HSE gives CaPb4S5 (I4/m) a calculated E_g of 1.67 eV.

HSE predicts that FeWO4 (P-1) (on the lattice of CuWO4) has a calculated E_g of 2.00 eV.

HSE predicts that Sc3Ir2Cd3 (P-62m) has a calculated E_g of 0.00 eV.

TASK predicts that GaInPAs (Pmm2) (at 0.5 GPa) has a calculated E_g of 1.39 eV.

HSE06+D3(BJ) gives AsSe (P2_1/c) (+2% uniaxial strain along [010]) a calculated E_g of 1.86 eV. As measured, unstrained AsSe (amorphous) has an optical gap of 1.55 eV (298 K, glass; edge at 15% transmission, 0.178 cm thick (absorption about 8 cm-1), optical transmission).

HSE predicts that Sn2BiSbTe5 (Cmc2_1) has a calculated E_g of 0.23 eV.

LDA predicts that MgScSi6 (P4/mmm) (on the lattice of MgScGa6) has a calculated E_g of 0.00 eV.

LDA (VWN) predicts that ReCoSi (P-62m) has a calculated E_g of 0.00 eV.

TASK gives LaY4Cd5 (P4/mmm) (on the lattice of LaY4In5) a calculated E_g of 0.00 eV.

HSE predicts that AgInAl5 (P4/mmm) (on the lattice of AgInGa5) has a calculated E_g of 0.00 eV.

LDA predicts that K2PtI3Br (Amm2) has a calculated E_g of 0.75 eV.

LDA predicts that Bi2O2Se (I4/mmm) has a calculated E_g of 0.31 eV.